a-InGaO (In:Ga = 1:1), In atom (bonded to 5 O; 3.72 Å from the defect) at an O vacancy holding one H (charge -1; as H on metal; the missing O was bonded to 2 In and 1 Ga; nearest metals Ga at 1.9 Å, In at 2.3 Å, In at 2.5 Å, In at 3.6 Å and Ga at 3.7 Å)
functional: r2SCAN
remark: such values missed their lab check, which had only other elements; a learned potential made the glass; it may ionize in a larger cell; metals trap two of the electrons, and in HSE06 such forms are almost never as stable as charge +1; the sign means little, as η is near 1
QCC C_Q for In-115: 147 MHz
asymmetry ηQ of the quadrupole coupling tensor: 0.96

amorphous oxide with a metal composition of In:Ga:Zn = 2:1:2, In atom (bonded to 6 O at 2.06 to 2.41 Å), defect-free, melt-quenched sample 5
functional: LAK on r2SCAN geometries
remark: such values missed their lab check, which had only other elements; a learned potential made the glass
QCC C_Q for In-115: 228 MHz

amorphous In-Ga-Zn oxide (In:Ga:Zn = 2:1:3), In atom (bonded to 6 O; to 5 O without the defect; 3.89 Å from the defect) at interstitial H (charge +1; as a hydroxyl; nearest metals Zn at 2.5 Å, Zn at 2.5 Å, Zn at 2.6 Å, In at 2.7 Å and In at 3.2 Å)
functional: r2SCAN
remark: such values missed their lab check, which had only other elements; a learned potential made the glass; includes a lasting rearrangement of the glass
QCC C_Q for In-115: 93 MHz
asymmetry ηQ of the quadrupole coupling tensor: 0.59

amorphous oxide with a metal composition of In:Ga:Zn = 3:2:1, In atom (bonded to 6 O; 2.66 Å from the defect) at interstitial H (charge -1; as H on metal; nearest metals In at 1.8 Å, In at 1.9 Å, In at 2.7 Å, In at 3.0 Å and Zn at 3.2 Å)
functional: r2SCAN
remark: such values missed their lab check, which had only other elements; a learned potential made the glass; usually not the lowest form at this charge
QCC C_Q for In-115: 357 MHz
asymmetry ηQ of the quadrupole coupling tensor: 0.64

a-InGaO (In:Ga = 3:1), In atom (bonded to 5 O and 1 H; to 5 O without the defect; 1.94 Å from the defect) at interstitial H (charge -1; as H on metal; nearest metals In at 1.8 Å, In at 1.9 Å, Ga at 2.8 Å, In at 3.1 Å and In at 3.4 Å)
functional: r2SCAN
remark: such values missed their lab check, which had only other elements; a learned potential made the glass; usually not the lowest form at this charge
QCC C_Q for In-115: 135 MHz
asymmetry ηQ of the quadrupole coupling tensor: 0.73

reduced-density amorphous InGaZnO₄ (ρ = 5.53 g cm⁻³), In atom (bonded to 5 O; to 6 O without the defect; 2.65 Å from the defect) at an O vacancy with one H 2.7 Å away (charge -1; as H on metal; the missing O was bonded to 1 Ga and 2 Zn; the metals nearest to the vacant site are Ga at 1.4 Å, Zn at 1.8 Å, Ga at 2.9 Å, Zn at 3.4 Å and Ga at 3.7 Å)
functional: HSE06 on r2SCAN geometries
remark: such values missed their lab check, which had only other elements; a learned potential made the glass; metals trap two of the electrons, and in HSE06 such forms are almost never as stable as charge +1
QCC C_Q for In-115: -320 MHz

amorphous oxide with a metal composition of In:Ga:Zn = 5:1:3, In atom (neighbours O at 2.04, 2.11, 2.22 and 2.23 Å; H at 1.84 Å; nearest metal In at 3.14 Å; 1.84 Å from the defect) at an O vacancy with one H 2.5 Å away (charge -1; as H on metal; the missing O was bonded to 2 In, 1 Ga and 1 Zn; the metals nearest to the vacant site are In at 1.8 Å, In at 1.9 Å, In at 2.7 Å, In at 3.3 Å and Ga at 3.6 Å)
functional: r2SCAN
remark: such values missed their lab check, which had only other elements; a learned potential made the glass; it may ionize in a larger cell; metals trap two of the electrons, and in HSE06 such forms are almost never as stable as charge +1
QCC C_Q for In-115: 275 MHz
asymmetry ηQ of the quadrupole coupling tensor: 0.57

a-InZnO (In:Zn = 2:1), In atom (bonded to 6 O at 2.08 to 2.35 Å), defect-free, melt-quenched sample 8
functional: LAK on r2SCAN geometries
remark: such values missed their lab check, which had only other elements; a learned potential made the glass
QCC C_Q for In-115: -87 MHz

amorphous In-Ga oxide (In:Ga = 2:1), In atom (with a share of the trapped electrons; neighbours O at 2.06, 2.08, 2.29, 2.29 and 2.55 Å; nearest metal In at 2.83 Å; 2.67 Å from the defect) at interstitial H (charge -1; as a hydroxyl; nearest metals Ga at 2.5 Å, In at 2.6 Å, In at 2.7 Å, Ga at 2.8 Å and In at 3.5 Å)
functional: HSE06 on r2SCAN geometries
remark: such values missed their lab check, which had only other elements; a learned potential made the glass; it may ionize in a larger cell; metals trap two of the electrons, and in HSE06 such forms are almost never as stable as charge +1
QCC C_Q for In-115: 370 MHz
asymmetry ηQ of the quadrupole coupling tensor: 0.61

amorphous oxide with a metal composition of In:Ga:Zn = 2:3:1, In atom (with a share of the trapped electrons; neighbours O at 2.08, 2.12, 2.12 and 2.36 Å; nearest metal Zn at 2.53 Å; 2.2 Å from the defect) at an O vacancy with one H 2.9 Å away (charge -1; as H on metal; the missing O was bonded to 2 In and 2 Ga; the metals nearest to the vacant site are Zn at 0.9 Å, In at 2.2 Å, In at 2.4 Å, Ga at 2.6 Å and Zn at 3.4 Å)
functional: r2SCAN
remark: such values missed their lab check, which had only other elements; a learned potential made the glass; metals trap two of the electrons, and in HSE06 such forms are almost never as stable as charge +1
QCC C_Q for In-115: -268 MHz
asymmetry ηQ of the quadrupole coupling tensor: 0.33

amorphous In-Zn oxide (In:Zn = 5:1), In atom (bonded to 6 O at 2.12 to 2.27 Å), defect-free, quenched sample 3
functional: r2SCAN with semicore states
remark: such values missed their lab check, which had only other elements; a learned potential made the glass
QCC C_Q for In-115: 210 MHz

amorphous In-Ga-Zn oxide (In:Ga:Zn = 10:1:1), In atom (bonded to 6 O; 2.72 Å from the defect) at interstitial H (charge -1; as a hydroxyl; nearest metals In at 2.4 Å, In at 2.7 Å, In at 2.8 Å, Ga at 2.9 Å and In at 3.4 Å)
functional: r2SCAN
remark: such values missed their lab check, which had only other elements; a learned potential made the glass; the structure isn't a minimum in HSE06; it may ionize in a larger cell; metals trap two of the electrons, and in HSE06 such forms are almost never as stable as charge +1; includes a lasting rearrangement of the glass
QCC C_Q for In-115: -229 MHz
asymmetry ηQ of the quadrupole coupling tensor: 0.43

amorphous oxide with a metal composition of In:Ga:Zn = 3:1:1, In atom (with a share of the trapped electrons; neighbours O at 2.11, 2.17, 2.40 and 2.42 Å; nearest metal Zn at 2.57 Å; 2.39 Å from the defect) at an O vacancy holding one H (charge -1; as H on metal; the missing O was bonded to 2 In and 2 Zn; nearest metals Zn at 1.7 Å, Zn at 1.9 Å, In at 2.4 Å, Zn at 2.5 Å and Ga at 3.2 Å)
functional: LAK on r2SCAN geometries
remark: such values missed their lab check, which had only other elements; a learned potential made the glass; it may ionize in a larger cell; metals trap two of the electrons, and in HSE06 such forms are almost never as stable as charge +1; includes a lasting rearrangement of the glass; the sign means little, as η is near 1
QCC C_Q for In-115: -354 MHz
asymmetry ηQ of the quadrupole coupling tensor: 0.98

amorphous In-Zn oxide (In:Zn = 1:3), In atom (bonded to 5 O at 2.05 to 2.32 Å), defect-free, quenched sample 7
functional: r2SCAN with semicore states
remark: such values missed their lab check, which had only other elements; a learned potential made the glass
QCC C_Q for In-115: -216 MHz

a-InZnO (In:Zn = 1:1), In atom (bonded to 5 O; 3.07 Å from the defect) at interstitial H (charge +1; as a hydroxyl; nearest metals Zn at 2.5 Å, Zn at 2.6 Å, Zn at 2.6 Å, In at 2.6 Å and In at 2.8 Å)
functional: LAK on r2SCAN geometries
remark: such values missed their lab check, which had only other elements; a learned potential made the glass
QCC C_Q for In-115: 214 MHz

amorphous oxide with a metal composition of In:Ga:Zn = 1:3:2, In atom (bonded to 5 O; 3.11 Å from the defect) at interstitial H (charge +1; as a hydroxyl; nearest metals Zn at 2.3 Å, In at 2.6 Å, Ga at 2.8 Å, Zn at 2.9 Å and Ga at 2.9 Å)
functional: HSE06 on r2SCAN geometries
remark: such values missed their lab check, which had only other elements; a learned potential made the glass; includes a lasting rearrangement of the glass; the sign means little, as η is near 1
QCC C_Q for In-115: -258 MHz

amorphous In-Ga-Zn oxide (In:Ga:Zn = 1:1:2), In atom (bonded to 6 O; 3.68 Å from the defect) at an O vacancy (charge 0; the missing O was bonded to 1 In, 1 Ga and 2 Zn; nearest metals Ga at 1.6 Å, In at 1.6 Å, Zn at 2.7 Å, Zn at 2.9 Å and Ga at 3.1 Å)
functional: LAK on r2SCAN geometries
remark: such values missed their lab check, which had only other elements; a learned potential made the glass
QCC C_Q for In-115: -170 MHz

In₂O₃ in the amorphous phase, In atom (bonded to 6 O at 2.09 to 2.46 Å), defect-free, melt-quenched sample 7
functional: r2SCAN with semicore states
remark: such values missed their lab check, which had only other elements; a learned potential made the glass
QCC C_Q for In-115: -116 MHz

a-InGaO (In:Ga = 1:5), In atom (bonded to 5 O; 3.40 Å from the defect) at an O vacancy with one H 3.0 Å away (charge -1; as H on metal; the missing O was bonded to 3 Ga; the metals nearest to the vacant site are Ga at 1.4 Å, Ga at 1.7 Å, Ga at 2.2 Å, Ga at 3.5 Å and Ga at 3.5 Å)
functional: r2SCAN
remark: such values missed their lab check, which had only other elements; a learned potential made the glass; metals trap two of the electrons, and in HSE06 such forms are almost never as stable as charge +1; includes a lasting rearrangement of the glass
QCC C_Q for In-115: 158 MHz
asymmetry ηQ of the quadrupole coupling tensor: 0.81

a-InZnO (In:Zn = 1:2), In atom (bonded to 6 O; 3.66 Å from the defect) at an O vacancy (charge 0; the missing O was bonded to 4 Zn; nearest metals Zn at 1.6 Å, Zn at 1.7 Å, Zn at 1.8 Å, Zn at 2.4 Å and Zn at 3.4 Å)
functional: LAK on r2SCAN geometries
remark: such values missed their lab check, which had only other elements; a learned potential made the glass; the sign means little, as η is near 1
QCC C_Q for In-115: -222 MHz

amorphous oxide with a metal composition of In:Ga:Zn = 1:2:1, In atom (bonded to 6 O; 3.55 Å from the defect) at an O vacancy with one H 3.9 Å away (charge -1; as H on metal; the missing O was bonded to 1 In and 2 Ga; the metals nearest to the vacant site are In at 1.4 Å, Ga at 1.7 Å, Zn at 2.2 Å, Ga at 2.8 Å and Zn at 3.6 Å)
functional: LAK on r2SCAN geometries
remark: such values missed their lab check, which had only other elements; a learned potential made the glass; metals trap two of the electrons, and in HSE06 such forms are almost never as stable as charge +1
QCC C_Q for In-115: 238 MHz

amorphous oxide with a metal composition of In:Ga:Zn = 3:1:2, In atom (bonded to 7 O; 2.46 Å from the defect) at an O vacancy holding two H (charge +2; as one H on metal and a hydroxyl; the missing O was bonded to 1 In and 2 Zn; nearest metals Zn at 1.9 Å, Zn at 2.0 Å, In at 2.1 Å, In at 3.3 Å and Ga at 3.4 Å)
functional: LAK on r2SCAN geometries
remark: such values missed their lab check, which had only other elements; a learned potential made the glass
QCC C_Q for In-115: -95 MHz

a-InZnO (In:Zn = 1:5), In atom (bonded to 5 O at 2.02 to 2.25 Å), defect-free, melt-quenched sample 3
functional: LAK on r2SCAN geometries
remark: such values missed their lab check, which had only other elements; a learned potential made the glass
QCC C_Q for In-115: -180 MHz

amorphous oxide with a metal composition of In:Ga:Zn = 5:1:6, In atom (bonded to 5 O at 2.09 to 2.26 Å), defect-free, melt-quenched sample 7
functional: r2SCAN with semicore states
remark: such values missed their lab check, which had only other elements; a learned potential made the glass; the sign means little, as η is near 1
QCC C_Q for In-115: 273 MHz